Simulation summary

trigonal VTaCSe₂ (P3m1) by HSE06+D3(BJ) → E_f -0.8 eV/atom
hexagonal InTi₄MgN₂ (P6̄m2) by r2SCAN → E_f -1.1 eV/atom
ZnAs2Te (R3m) by SCAN+rVV10 → E_f -0.1 eV/atom
BaAu2PbTe4 (I222) by LDA (remark: doubtful: it relaxed to a cell whose proportions differ from the given one's by over 8%) → E_f -0.4 eV/atom
tetragonal LuLaH₄ (P4/nmm), 2:2 superlattice by PBEsol → E_f -0.7 eV/atom
monoclinic ordered Hf₀.₇₅Zr₁.₂₅S (Cm) by PET-OMat-S (machine-learned potential) → E_f -1.1 eV/atom
cubic Tl₂PdF₆ (Fm3̄m) by HSE06 → E_f -1.7 eV/atom
monoclinic LaSr₃O₄ (C2/m) by PBEsol → E_f -2.8 eV/atom